formula  symmetry  method  remark  electron effective mass [m₀]
HgSc2SeTe3  P1, triclinic  vdW-DF-cx  -  0.43
CuHg2GaSe3S  Cm, monoclinic  HISS+SOC  -  0.10
Hg3Al3S3IBr2  P31m, trigonal  LDA  -  0.25
MgZnCdSe3  P1, triclinic  r2SCAN  -  0.15
CaHfIrAl  F-43m, cubic  HSE03  -  0.83
barium yttrium tantalate (Ba2YTaO6)  C2/m, monoclinic  PBEsol  doubtful  0.65
BaSrSn2N4  I-4  PBEsol+D3(BJ)-ATM  -  0.25
InGaSb2O8  P-1, triclinic  r2SCAN  -  0.24
MgCdZnS3  P1, triclinic  PBEsol  -  0.19
LiTaOsGe  F-43m, cubic  mBEEF  -  0.34
YBiO2S  P3m1, trigonal  PBEsol  -  0.56
SrPb4S5  Immm, orthorhombic  PBEsol  doubtful  0.40
Co3IrSb4Te4  R3  PBEsol  doubtful: the gap is so narrow that the bands may be inverted  1.06
LiSrP  P4/nmm, tetragonal  HISS+SOC  -  0.28
NaCaBi  F-43m, cubic  LDA  -  0.13
BaSr3O8  Immm, orthorhombic  PBEsol  -  0.60
MgLuNO  Pmma, orthorhombic  r2SCAN  -  0.31
InGa2AlSb4  P3m1  r2SCAN  doubtful: the gap is so narrow that the bands may be inverted  0.05
BaSr3CaO5  Cm, monoclinic  PBEsol  doubtful  0.52
K2TaBiO6  Fm-3m  r2SCAN  -  0.27
CsYIn2Cl6  R3, rhombohedral  MS1  -  1.35
In4Se3S  R3m, rhombohedral  r2SCAN+D3(BJ)  -  0.14
Ga2Al2As3Sb  Fmm2, orthorhombic  HLE16  -  0.08
Ga6AlAsSb6  Imm2, orthorhombic  r2SCAN+SOC  -  0.03